DFT results

Compound, Symmetry, System, Method, Remark, Mean electron effective mass [m_e]
sulvanite Cu3VS4, "P-43m, #215", -, DFT (PBEsol), -, 1.66
cubic ordered ZnTe0.75Se0.25, "P-43m, #215", -, rev-vdW-DF2, -, 0.07
rhombohedral ordered CdAl0.5In1.5O4, "R-3m, #166", -, DFT (LDA), -, 0.19
tetragonal ordered Sr0.5Ca0.5MoO4, "I-4, #82", -, DFT (PBEsol), -, 2.46
α-GeSe, Pnma, "sheet, 1 layer", DFT (PBE), doubtful, 0.19
CoNiTi2O6, R3, -, DFT (r2SCAN), not the ground state, 3.04
monoclinic BiSbS3, "P2_1/m, #11", "ultrathin sheet, N = 2 layers", DFT (LDA), -, 0.16
rhombohedral ordered Al0.5In0.5GaO3, "R3, #146", -, DFT (PBEsol), -, 0.24
orthorhombic ordered Cd0.5Zn0.5Se0.25S0.75, "Fmm2, #42", -, PW91, -, 0.13
tetragonal Ge2CO2, "I-4m2, #119", -, SCAN, -, 0.29
monoclinic ordered Al0.5In0.5GaZnO4, "Pm, #6", -, DFT (PBE), -, 0.24
orthorhombic Ca2Mg2OF6, "Pmmn, #59", -, DFT (PBEsol), -, 0.50
monoclinic ordered Na0.5Li0.5BO2, "Pc, #7", -, DFT (PBEsol), -, 0.57
rhombohedral SnZnSe2, "R3m, #160", "ultrathin sheet, N = 2 layers", PBE+D3, -, 0.43
rhombohedral ordered Cs1.5Rb0.5LiInCl6, "R3m, #160", -, vdW-DF, -, 0.86
tetragonal ordered K0.75Na0.25InTe2, "P422, #89", -, PBEsol+D3(BJ), -, 0.25
monoclinic ordered Ge1.5Si0.5HfN4, "C2, #5", -, LAK, doubtful, 0.71
6R-PbI2, R-3m, "sheet, 2 layers", r2SCAN+rVV10, -, 0.27
1T-SnSSe, -, -, PBE+D3, -, 0.32
monoclinic ordered InCl0.5I0.5, "C2/m, #12", -, DFT (PBE), -, 0.20
SnPtS2Se2, P2/m, "sheet, 2 layers", r2SCAN+rVV10, -, 0.54
monoclinic ordered In0.5Ga0.5S0.5Se0.5, "Cm, #8", -, rev-vdW-DF2, -, 0.12
monoclinic ordered Mg1.5CdZn0.5BeS4, "P2, #3", -, DFT (PBEsol), -, 0.23
rhombohedral ordered InAl0.5Ga0.5O3, "R3, #146", -, DFT (PBE), -, 0.24
monoclinic ordered Sn0.25Si0.75O2, "C2/m, #12", -, DFT (r2SCAN), -, 0.39
orthorhombic SnSi2Ge3, "Pmn2_1, #31", -, LAK, -, 0.29
orthorhombic InGaAl4As6, "C222, #21", -, rev-vdW-DF2, -, 0.07
YAlSc4In2N8, C2/m, -, TPSS, -, 0.39
tetragonal Na4MgTe2Cl2, "I4/mmm, #139", -, DFT (PBE), -, 0.34
monoclinic Sc3Al2InN6, "C2/m, #12", -, DFT (LDA), -, 0.44
monoclinic ordered ZnGeAs0.5P1.5, "C2, #5", -, DFT (PBE), -, 0.07
monoclinic Hf2SnS3Se3, "Cm, #8", -, LAK, -, 0.52